Simulation summary

BaCdO<sub>2</sub> (space group R-3m) was studied in PET-OMAD-S (machine-learned potential), where its lowest zone-center optical phonon frequency (negative if imaginary) equals 78.68 cm^-1.
SrZrP2O8 (space group P-3) was studied in hybrid DFT (HSE06), where its B<sub>0</sub> equals 72 GPa.
Within DFT-PBEsol, HgGa<sub>4</sub>P<sub>4</sub>Te (space group R3m) (-1.2% isotropic strain within the (0001) plane) is found to have a cell volume per atom of 22.0 A^3/atom.
Within rVV10, Sc2ZrTiAg8 (space group I4/mmm) is found to have a DOS near E<sub>F</sub> (about ±0.4 eV) of 0.487 states/eV per atom, a spin polarization near the Fermi level of 8.81 % and a maximum site-projected spin moment of 0.651 μ_B.